ZrS (P4/nmm), Cl substituting for S, 1 in 16; r2SCAN meta-GGA; substitution energy E_sub: 1.46 eV
Sn3Ag8 (C2/m), point defect Sb(Sn) (next to 11 Ag and 1 Sn), 1/9 substitution; HSE06 hybrid DFT (remark: doubtful: it includes the strain energy of another functional's geometry); substitution energy E_sub: 0.08 eV
HgCu2SiS2Se2 (C2), vanadium incorporated on the Si sublattice, 1/4 substitution; PET-OMat-S (machine-learned potential); substitution energy E_sub: -0.16 eV
Mg2Ge (P31m), Li substituting for Mg (4-fold site), 1 in 18; r²SCAN+rVV10 (remark: doubtful: it includes the strain energy of another functional's geometry); substitution energy E_sub: -0.24 eV
Ge6Si5C (Pm), point defect Bi(Ge) (site 2 of 6), 1/12 substitution; DFT (PBEsol); substitution energy E_sub: 1.48 eV
Bi2SnZn (I-42d), point defect Sc(Sn), 1/8 substitution; DFT-LDA (remark: doubtful: it includes the strain energy of another functional's geometry); substitution energy E_sub: -0.13 eV
In5GaP3As3 (Pmm2), Te substituting for P (site 3 of 3), 1 in 6; DFT-LDA (remark: doubtful: it includes the strain energy of another functional's geometry); substitution energy E_sub: 0.56 eV
CoAlSi (F-43m), Ga substituting for Co, 1 in 8; SOGGA; substitution energy E_sub: 1.01 eV
ordered AlAs0.875Sb0.125 (Pmm2), point defect Hg(Al) (site 6 of 6), 1/16 substitution; HSE06 hybrid DFT (remark: doubtful: it includes the strain energy of another functional's geometry); substitution energy E_sub: 1.92 eV
Ba2Ga3Al4Ge (P-4m2), Bi substituting for Ge, 1 in 4; PET-OMat-S (machine-learned potential); substitution energy E_sub: 0.64 eV
HfSc2P2 (P4/mbm), point defect Se(P), 1/16 substitution; DFT (PBEsol); substitution energy E_sub: 0.22 eV
La8Rh3Co (R-3m), Zr substituting for La (next to 3 Rh), 1 in 16; r²SCAN+SOC (remark: doubtful: it includes the strain energy of another functional's geometry); substitution energy E_sub: 0.81 eV
Fe4TiSi3 (P4/mmm), Sb substituting for Si (site 3 of 3), 1 in 12; OFR2 (remark: doubtful: it includes the strain energy of another functional's geometry); substitution energy E_sub: 3.46 eV
Sn3TaS4Se4 (Pm), point defect Cl(Se) (site 1 of 3), 1/8 substitution; r²SCAN+D3(BJ); substitution energy E_sub: -0.95 eV
FeB-type ZrGe, point defect Ga(Ge), 1/16 substitution; PET-OMat-S (machine-learned potential); substitution energy E_sub: 0.08 eV
InNi2CoSb (P-6m2), point defect Sn(In), 1/6 substitution; DFT (PBEsol); substitution energy E_sub: -0.52 eV
fluorite-type CoSi2 (Fm-3m), point defect Rh(Si), 1/16 substitution; optB88-vdW; substitution energy E_sub: 0.29 eV
ordered Cd0.375Zn0.625Se0.5Te0.5 (R3m), point defect S(Se) (site 4 of 4), 1/12 substitution; PET-OMAD-S (machine-learned potential); substitution energy E_sub: -0.14 eV
Na6WP4 (P63mc), As substituting for P (7-fold site), 1 in 16; GAM (remark: doubtful: it includes the strain energy of another functional's geometry); substitution energy E_sub: 0.16 eV
ordered Mg0.5Hg0.5SiAs2 (I-4), point defect Te(As), 1/20 substitution; MS-PBEl (remark: doubtful: it includes the strain energy of another functional's geometry); substitution energy E_sub: 1.08 eV
ordered Mg0.2Cd0.8Se0.2Te0.8 (Cm), point defect S(Te) (site 3 of 4), 1/12 substitution; mBEEF (remark: doubtful: it includes the strain energy of another functional's geometry); substitution energy E_sub: -0.73 eV
ordered Hf0.75Ti0.25N (C2/m), point defect B(N) (site 1 of 5), 1/24 substitution; r2SCAN meta-GGA; substitution energy E_sub: 2.10 eV
Sc3Se (Pnma), point defect In(Sc) (14-fold site), 1/24 substitution; HSE06 hybrid DFT; substitution energy E_sub: 0.12 eV
super-Cmcm InSb, point defect Ti(In) (site 1 of 2), 1/12 substitution; HSE06 hybrid DFT; substitution energy E_sub: 0.41 eV
GaMgBa (P4/nmm), point defect Ca(Mg), 1/8 substitution; r2SCAN meta-GGA; substitution energy E_sub: 0.30 eV
Ta5Ti (P21/m), point defect W(Ti), 1/4 substitution; OFR2 (remark: doubtful: it includes the strain energy of another functional's geometry); substitution energy E_sub: -0.33 eV
Mo2TiS6 (Cm), vanadium incorporated on the Mo sublattice (site 2 of 2), 1/6 substitution; DFT-LDA (remark: doubtful: it includes the strain energy of another functional's geometry); substitution energy E_sub: 0.05 eV
Cu2SrO3 (Pmmn), point defect As(O) (6-fold site), 1/24 substitution; DFT (PBEsol); substitution energy E_sub: 5.49 eV
CaMgLaAg (P4mm), In substituting for Mg, 1 in 8; OFR2 (remark: doubtful: it includes the strain energy of another functional's geometry); substitution energy E_sub: -1.00 eV
ZrSn2Se6, Sb substituting for Se in a sheet, 1 in 24; r2SCAN meta-GGA; substitution energy E_sub: 1.50 eV
4Hb-TaS2 (P63/mmc), point defect Pt(Ta) (site 1 of 2), 1/12 substitution; rVV10; substitution energy E_sub: 2.79 eV
Ti2Hf5C7 (P-1), point defect Na(Hf) (site 3 of 3), 1/10 substitution; HSE06 hybrid DFT; substitution energy E_sub: 8.02 eV